Computed values

Within DFT (r2SCAN), Pd$_{12}$InBi$_3$ (space group P4/mmm) is found to have a d$_{NN}$(Pd–In) of 2.83 Å, a shortest Pd–Pd bond length of 2.83 Å and a d$_{NN}$(Pd–Bi) of 2.86 Å.
Within DFT (r2SCAN), Sr$_2$Ir$_5$Ge$_4$ (space group Fmmm) is found to have a d$_{NN}$(Ir–Ge) of 2.44 Å and a d$_{NN}$(Sr–Ge) of 3.31 Å.
Within r2SCAN+rVV10, C11H9ClN2O2 (space group P-1) is found to have a d$_{NN}$(C–Cl) of 1.74 Å.
NbPt$_6$Zn (space group P4/mmm) was studied in DFT (r2SCAN), where its d$_{NN}$(Nb–Pt) equals 2.76 Å, its shortest Pt–Pt bond length equals 2.76 Å and its d$_{NN}$(Pt–Zn) equals 2.78 Å.
ScHf$_4$C$_3$N$_2$ (space group R-3m) was studied in DFT (r2SCAN), where its d$_{NN}$(Hf–C) equals 2.26 Å and its d$_{NN}$(Sc–N) equals 2.28 Å.
Within DFT (r2SCAN), RbPF6 (space group R-3m) is found to have a d$_{NN}$(P–F) of 1.62 Å and a d$_{NN}$(Rb–F) of 3.05 Å.
Within r2SCAN+U, Ba$_3$Mn$_2$O$_6$ (space group I4/mmm) is found to have a d$_{NN}$(Mn–O) of 1.98 Å and a d$_{NN}$(Ba–O) of 2.72 Å.
Within DFT (r2SCAN), RbPu(CO$_3$)$_2$ (space group C2/c) is found to have a d$_{NN}$(C–O) of 1.27 Å, a d$_{NN}$(Pu–O) of 2.38 Å and a d$_{NN}$(Rb–O) of 2.93 Å.
Within DFT (r2SCAN), Ta$_3$Co$_{20}$B$_6$ (space group Fm-3m) is found to have a d$_{NN}$(Co–B) of 2.08 Å and a d$_{NN}$(Ta–Co) of 2.44 Å.
YZnInTe$_3$ (space group P2$_1$/m) was studied in r2SCAN+rVV10, where its d$_{NN}$(Zn–Te) equals 2.64 Å, its d$_{NN}$(Y–Te) equals 3.06 Å and its d$_{NN}$(In–Te) equals 3.29 Å.
Within DFT (r2SCAN), AgAu$_6$Ge (space group P4/mmm) is found to have a d$_{NN}$(Ag–Au) of 2.91 Å, a shortest Au–Au bond length of 2.91 Å and a d$_{NN}$(Au–Ge) of 2.91 Å.
Fr$_2$LiPuI$_6$ (space group Fm-3m) was studied in r2SCAN+rVV10, where its d$_{NN}$(Li–I) equals 2.94 Å, its d$_{NN}$(Pu–I) equals 3.06 Å and its d$_{NN}$(Fr–I) equals 4.25 Å.
Within DFT (r2SCAN), Y4CuAg3 (space group P4/mmm) is found to have a d$_{NN}$(Y–Cu) of 3.04 Å and a d$_{NN}$(Y–Ag) of 3.13 Å.
Rh$_5$BeGa$_4$ (space group P4/mmm) was studied in DFT (r2SCAN), where its d$_{NN}$(Rh–Be) equals 2.49 Å and its d$_{NN}$(Rh–Ga) equals 2.54 Å.
Within DFT (r2SCAN), La$_5$In (space group Cmmm) is found to have a shortest La–La bond length of 3.55 Å and a d$_{NN}$(La–In) of 3.56 Å.
Within r2SCAN+U+rVV10, Na$_2$Co$_2$(C$_2$O$_4$)$_3$·2H$_2$O (space group P2$_1$/c) is found to have a d$_{NN}$(H–O) of 0.98 Å, a d$_{NN}$(C–O) of 1.24 Å, a d$_{NN}$(Co–O) of 2.05 Å and a d$_{NN}$(Na–O) of 2.29 Å.